First-principles data

gaseous Mg(OiPr)2 (name: diisopropoxomagnesium) was studied in B2GP-PLYP-D3(BJ)//ωB97X-D3(BJ) (remark: not checked against measurements), where its vertical IP equals 9.14 eV, its ionization energy (adiabatic) equals 8.93 eV, its adiabatic electron affinity EA_ad equals 0.40 eV and its vertical detachment energy (VDE) of the anion equals 1.29 eV.
Within DFT-r2SCAN, a germanium vacancy close to the Ge(001)/GeO₂ interface (Δz = 5.1 Å into Ge from interface 1, site with coordination 4 (all Ge)) (remark: one site in one model; one charge is only metastable; a nearby site is lower; a lower state of another sort isn't counted; not converged with the cell's size; the same calculation in HSE06 missed its lab check) is found to have an Et − Ev (-3/-4), Ge of 0.76 eV.
Within DFT-r2SCAN, interstitially incorporated W in amorphous Al₃O₃N (q = +4 e, Fermi level in mid-gap, arithmetic mean over the global-minimum sites of the cells) (remark: not checked against measurements; a learned potential made the glass) is found to have a solution energy referenced to bulk W of 4.76 eV and a solution energy relative to a free W atom of -3.17 eV.
The recoil ejection of O from the surface of pristine W(110) after an uptake of 21.2 O atoms nm⁻² (outermost O coordinated to 1 W of the surface, one run after a 9.18 eV kick straight out along the normal, lateral cell area 0.85 nm², 0 K) was studied in r2SCAN molecular dynamics, where its rise in potential energy 5.41 fs into the simulation equals 2.78 eV, its rise in potential energy 12.45 fs into the simulation equals 5.57 eV, its rise in potential energy 21.87 fs into the simulation equals 6.84 eV, its rise in potential energy 36.22 fs into the simulation equals 7.62 eV and its rise in potential energy 57.03 fs into the simulation equals 8.07 eV.
pristine rutile SnO₂(110) after adsorption of 4.7 HBr/nm² (1.29 nm² slab cell) was studied in r2SCAN+rVV10 (remark: sensitive to the slab's thickness), where its mean Bader charge before modification of surface O bonded to 1 H of the added atoms equals -1.22 e, its post-modification mean Bader charge of surface O bound to 1 added H equals -1.26 e, its mean interatomic distance, prior to modification, along the O–Sn back bonds that stay intact, for surface O binding 1 added H equals 1.978 Å and its final mean length of surviving O–Sn back bonds at surface O coordinated by 1 added H equals 2.102 Å.
Within B3LYP-D4/C-PCM, the second TS for breaking the Ga-O bond of GaF₂(H₂O)-OGa(OH)₂(H₂O) (model cluster for Ga₂O₃) by H₂O₂ in water without O-O scission (3 further explicit waters, etchant at 1 mol/L, a path on which the metal first binds the new group; at this point: Ga-O breaks) is found to have an imag. freq. (abs. value) of 78 cm-1.
S on Si's site next to Zn on Si's site in diamond cubic Si in Fd-3m (charge +1, spin 1/2, about Cs symmetry, nucleus: Si with 3 Si at 2.32 to 2.36 Å and 1 Zn at 2.41 Å, with the most spin, mean of 2 alike) was studied in DFT-HSE06 (remark: probably depends on the cell's size; the isotropic part lacks core polarization), where its ²⁹Si isotropic hyperfine coupling constant equals -54.7 MHz and its ²⁹Si anisotropic HFCC A_aniso (A∥ = A_iso + 2A_aniso) equals -21.5 MHz.
cubic carborundum in F4̄3m ((110)[11̄0] shear loading, all other σij = 0) was studied in HSE06 on r2SCAN geometries (remark: on a coarse k-mesh that may miss the band edges), where its bandgap at the r2SCAN peak stress equals 0.00 eV.
Within r2SCAN+rVV10, the reaction Si-O + H2 → Si-H + H-O of one molecule with one Si-O bond in Si₄₀O₇₀ model of amorphous SiOₓ with x = 1.75 (for one representative 1.62 Å Si–O bond, attacked Si coordinated by 4 O, leaving O by 2 Si, Si–O–Si angle 125°) (remark: this method missed its lab check on reaction energies; the glass is a bond-switching model) is found to have a ΔE_rxn (vs. free molecule + empty glass, negative = favourable) of 1.59 eV.
Within LAK on r2SCAN geometries, bulk GaP (F-43m) in which 1.56% of the phosphorus sites are occupied by carbon (impurity density 3.9×10²⁰ cm⁻³) (regularly spaced neutral dopants, constrained to the pristine r2SCAN cell, no SO coupling) (remark: not checked against measurements) is found to have a hole Fermi energy measured down from the top of the valence band of 0.128 eV and an EC − EF of 2.376 eV.
a PbZr₀.₅Ti₀.₅O₃(001) thin-film capacitor (polar tetragonal P4mm phase) with TiC(001) electrodes at zero bias (short circuit) (16 cation planes thick, ending in (Zr,Ti)O2 below and PbO above, ordered alloy, rock-salt TiC strained to fit the film, abrupt single-domain model, polarized away from the top interface, planes counted from the interface that the polarization points away from) was studied in r2SCAN+rVV10 (remark: not checked against measurements; the electrode is strained by up to 7.7%), where its cation ⟨q_Bader⟩ in cation layer 7 equals 1.40 e, its cation ⟨q_Bader⟩ in cation layer 8 equals 2.47 e, its cation ⟨q_Bader⟩ in cation layer 9 equals 1.40 e, its cation ⟨q_Bader⟩ in cation layer 10 equals 2.47 e, its cation ⟨q_Bader⟩ in cation layer 11 equals 1.40 e and its cation ⟨q_Bader⟩ in cation layer 12 equals 2.47 e.
Within r2SCAN+rVV10, a surface Hf atom (bonded to 6 O, and to O of the adsorbate; 1.6 Å below the adsorbate-free surface's top heavy atom; one of 2 alike) beside the adsorbed product of the step O-Ti(OiPr)3* + H2O → O-Ti(OH)(OiPr)2* + iPrOH (earlier: Ti(OiPr)4 binds at O-H and loses OiPr as iPrOH) on hydroxylated (1̄11) surface of monoclinic HfO₂ with 2.3 terminal and 2.3 bridging OH groups per nm² (adsorbed at an areal density of 0.76/nm²) (remark: the product may have lower forms) is found to have a distance from Hf to its nearest bonded O neighbour of 2.02 Å, a longest Hf–O bond length of 2.23 Å and a d(Hf–O_ads) of 2.15 Å.
The reaction Si-N + HCl → Si-Cl + H-N of one molecule with one Si-N bond in glassy Hf₂Si₂O₅N₂ (a single 1.7 Å bond taken as typical, Si under attack has 2 Si–O and 2 Si–N bonds, leaving N bridges 3 Si with angles of 122° and 123° to the attacked bond) was studied in r2SCAN+rVV10 (remark: this method missed its lab check on reaction energies; a learned potential made the glass; other bonds change too; the search is unsure in glasses with a metal; the molecule splits at another bond first), where its Gibbs free energy of reaction at 25 °C with each gas at 1 bar equals 3.38 eV, its Gibbs free energy of reaction at 400 °C with each gas at 1 bar equals 3.99 eV and its Gibbs free energy of reaction at 900 °C with each gas at 1 bar equals 4.78 eV.
A Ga atom (bonded to 5 O at 1.88 to 2.16 Å) in amorphous indium-gallium oxide (1:2 In:Ga) (defect-free, melt-quenched sample 5) was studied in HSE06 on r2SCAN geometries (remark: such values missed their lab check; a learned potential made the glass), where its gallium-71 quadrupolar coupling C_Q equals 22.8 MHz.
Those unreacted S-H bonds that were held in place (2 per cell) around the step S-H* + HfCl4 → S-HfCl3* + HCl on SH/H-terminated Ge(100)-(2×1) (one of each per dimer, all SH on the same side of the dimer row) (1.3 nm² per periodic cell) was studied in finite-field PBEsol (remark: not checked against measurements; the product may have lower forms; each bond is taken as a local mode), where its summed IR stretch intensity (after the step, E ⊥ surface) equals 1 km/mol.
gaseous Hf(NHMe)(NMe2)3 (name: tris(dimethylamido)(methylamido)hafnium) was studied in ωB97X-D3(BJ), where its smallest hafnium–nitrogen internuclear separation (central atom to ligand) equals 2.041 Å, its longest Hf–N distance from the central atom to a ligand equals 2.056 Å, its smallest angle subtended at hafnium by two bonded nitrogen atoms equals 108 deg and its θ_max(N–Hf–N) equals 111 deg.
Within r2SCAN+rVV10, In/Gd co-doped zinc-blende AlN (4.17% In and 4.17% Gd, as fractions of cation sites) (fully relaxed, single Al₄₄In₂Gd₂N₄₈ SQS) (remark: not checked against measurements) is found to have a relative energy with respect to the wurtzite phase of 47.9 meV per formula unit.
Within RPBE//rev-vdW-DF2, atomic Ru adsorbed on Ru/Si-terminated CsCl-type RuSi(110) precovered with 12.3 Si per nm² (slab cell with a surface area of 0.97 nm²) (remark: the same calculation in rev-vdW-DF2 missed its lab check on clean surfaces; the surface itself rearranges) is found to have an E_f vs. bulk Ru of -0.43 eV and an E_ads − E_ads(clean surface), positive if weaker of -2.06 eV.
Within DFT-HSE06, the Nb_{Zr}-Si_{Zr} complex in monoclinic zirconium(IV) oxide in P2₁/c (charge 0, spin 1/2, about C1 symmetry, nucleus: O with 1 Nb at 2.00 Å and 2 Zr at 2.11 to 2.19 Å, 2.0 Å from the atom with the most spin) is found to have a smallest-magnitude principal value of the ¹⁷O hyperfine tensor of -5.52 MHz, an oxygen-17 hyperfine interaction tensor eigenvalue with the middle absolute value of 6.70 MHz, a largest-magnitude principal value of the ¹⁷O hyperfine tensor of 9.44 MHz and an A_iso^core(¹⁷O) of 1.27 MHz.
The Nb_{Sc} defect in cubic scandium sesquioxide (site 8a, first coordination shell 6 × O, average site–O distance 2.12 Å) was studied in r2SCAN with HSE06 band edges (remark: such peaks were too low in GaN), where its emission peak energy for radiative hole capture in charge state +1 equals 2.67 eV.
Vacancy-assisted Mg migration in hexagonal Ti₂AlC in P6₃/mmc (replacing aluminum, with an aluminum-site vacancy as its partner) was studied in DFT-r2SCAN (remark: not checked against measurements), where its solute–vacancy binding enthalpy at 0 K (positive when the pair is bound) equals 0.01 eV.
An ordered substitutional alloy with Li occupying 1/16 of the Mo sites in molybdenum in Im3̄m (neutral Mo₁₅Li supercell, space group Pm-3m, uniaxial tension along [100], transverse stresses relaxed) was studied in DFT-r2SCAN, where its volume strain εV in tension at ε = 1% equals 0.5 %, its volume strain εV in tension at ε = 2.5% equals 1.2 %, its volume strain εV in tension at ε = 5% equals 2.4 %, its volume strain εV in tension at ε = 7.5% equals 3.4 %, its volume strain εV in tension at ε = 10% equals 4.3 % and its volume strain εV in tension at ε = 12.5% equals 5.1 %.
SrTiO₃ (perovskite, 8 f.u. cell, 6 Ba in place of Sr, 6 Zr in place of Ti) (one SQS realization, zero-stress geometry, s.g. Cm) was studied in r2SCAN+rVV10 (remark: not checked against measurements), where its average Ti–ligand bond length equals 1.951 Å, its shortest Ti–X bond (X = any bonded atom) equals 1.818 Å, its effective CN of Ti atoms equals 5.1, its maximum titanium offset with respect to its site in the ideal structure equals 0.18 Å and its maximum oxygen offset with respect to its site in the ideal structure equals 0.40 Å.
Within DFT-r2SCAN, an O atom (bonded to 2 Ga and 1 Zn at 1.82 to 2.04 Å) in amorphous Ga-Zn oxide (Ga:Zn = 2:1) (defect-free, quenched sample 6) (remark: such values missed their lab check; a learned potential made the glass) is found to have a C_Q(¹⁷O) of 5.10 MHz and an asymmetry parameter of the nuclear quadrupole interaction of 0.44.